{"compound": "In3Te4", "space_group": "No. 12", "method": "PET-OMat-S (machine-learned potential)", "lowest zone-centre optic mode frequency (negative when imaginary) [1/cm]": 27.07}
{"compound": "Cu3RhTiHf", "space_group": "No. 99", "method": "SevenNet-l3i5 (machine-learned potential)", "lowest zone-centre optic mode frequency (negative when imaginary) [1/cm]": 86.71}